## wurtzite AlN (space group P63mc), shear strain of +1.12% between the [1-100] and [0001] directions
DFT-PBEsol results
softest optical mode frequency at q = 0 (negative if unstable): 235.5 cm-1
ε∞ (isotropic average): 4.564
direction-averaged n(0): 2.136
measured: unstrained AlN (P63mc): electronic permittivity = 4.6, refractive index = 2.1 (infrared)